DFT results

amorphous SiO2 with 4.1 OH/nm², tetraisopropoxohafnium adsorbed on a full inhibitor layer of (dimethylamino)trimethylsilane (bound by SiMe3(NMe2) + H* → SiC3H9* + C2H7N; 2.8 per nm²), less one molecule per cell,, 1.45 nm² supercell, gas pressure 10 Pa
functional: transition-state theory on r2SCAN+rVV10
remark: not checked against measurements; crowded by its periodic images; one patch of a glass that a learned potential made; the slab has a lower form; with estimated vibrations
log₁₀ of the equilibrium fractional surface coverage of the undissociated molecule at 250 °C, reactions excluded: -8.3

bare TiN(100), bis(ethylbenzene)molybdenum adsorbed on a full inhibitor layer of trimethoxy(propyl)silane (bound by Si(nPr)(OMe)3 → SiC5H13O2* + CH3O*; 1.7 per nm²), 1.78 nm² cell, gas at 10 Pa
functional: transition-state theory on optB88-vdW//r2SCAN+rVV10
remark: not checked against measurements; with estimated vibrations
log₁₀ of the equilibrium fractional surface coverage of the undissociated molecule at 250 °C, reactions excluded: -7.3

clean C54-TiSi2(001), tricarbonyl(trimethylenemethane)ruthenium adsorbed on a full inhibitor layer of pyridine (bound by pyridine → C5H4N* + H*; 3.8 per nm²), less one molecule per cell,, 1.57 nm² supercell, gas pressure 10 Pa
functional: transition-state theory on rev-vdW-DF2//r2SCAN+rVV10
remark: not checked against measurements; the slab has a lower form; with estimated vibrations
log₁₀ of the equilibrium fractional surface coverage of the undissociated molecule at 250 °C, reactions excluded: -9.0

amorphous Ta2O5 with 4.7 OH/nm², tetrakis(dimethylamido)hafnium adsorbed on a full inhibitor layer of (dimethylamino)trimethylsilane (bound by SiMe3(NMe2) + H* → SiC3H9* + C2H7N; 3.9 per nm²), less one molecule per cell,, 1.27 nm² supercell, gas pressure 10 Pa
functional: transition-state theory on ωB97M-V//r2SCAN+rVV10
remark: not checked against measurements; one patch of a glass that a learned potential made; the slab has a lower form; with estimated vibrations
log₁₀ of the equilibrium fractional surface coverage of the undissociated molecule at 250 °C, reactions excluded: -9.7

amorphous HfO2 with 6.7 OH/nm², tetrakis(dimethylamido)hafnium adsorbed on a full inhibitor layer of 3-hexyne (bound by hexyne + H* → C6H11*; 2.5 per nm²), 1.19 nm² supercell, gas pressure 10 Pa
functional: transition-state theory on r2SCAN+rVV10
remark: not checked against measurements; one patch of a glass that a learned potential made; with estimated vibrations
log₁₀ of the equilibrium fractional surface coverage of the undissociated molecule at 250 °C, reactions excluded: -8.7

amorphous Si3N4 with 4.3 NH2 and 4.3 NH per nm², 3-hexyne adsorbed, 1.16 nm² cell, gas at 10 Pa
functional: transition-state theory on r2SCAN+rVV10
remark: not checked against measurements; one patch of a glass that a learned potential made; the slab has a lower form
log₁₀ of the equilibrium fractional surface coverage of the undissociated molecule at 250 °C, reactions excluded: -6.3

amorphous Al2O3 with 7.2 OH/nm², pivalic acid adsorbed, 1.11 nm² supercell, gas pressure 10 Pa
functional: transition-state theory on r2SCAN+rVV10
remark: not checked against measurements; includes a surface proton's move; one patch of a glass that a learned potential made; the slab has a lower form
log₁₀ of the equilibrium fractional surface coverage of the undissociated molecule at 250 °C, reactions excluded: -0.1

W(110) (clean surface), (diethylamino)trimethylsilane adsorbed, 1.13 nm² supercell, gas pressure 10 Pa
functional: transition-state theory on optB88-vdW//r2SCAN+rVV10
remark: not checked against measurements
log₁₀ of the equilibrium fractional surface coverage of the undissociated molecule at 250 °C, reactions excluded: -5.8

Ru(0001) (clean surface), tricarbonyl(2,3-dimethylbutadiene)ruthenium adsorbed on a full inhibitor layer of aniline (bound by aniline → C6H6N* + ½ H2; 1.9 per nm²), less one molecule per cell,, 1.57 nm² supercell, gas pressure 10 Pa
functional: transition-state theory on rev-vdW-DF2//r2SCAN+rVV10
remark: not checked against measurements; with estimated vibrations
log₁₀ of the equilibrium fractional surface coverage of the undissociated molecule at 250 °C, reactions excluded: 0.0

Mo(110) (clean surface), MoO2Cl2 adsorbed on a full inhibitor layer of 3-hexyne (bound by hexyne → C6H9* + ½ H2; 3.3 per nm²), 1.54 nm² supercell, gas pressure 10 Pa
functional: transition-state theory on optB88-vdW//r2SCAN+rVV10
remark: not checked against measurements; the adsorbed precursor is ionized, so this holds only at about one per cell; with estimated vibrations
log₁₀ of the equilibrium fractional surface coverage of the undissociated molecule at 400 °C, reactions excluded: -7.8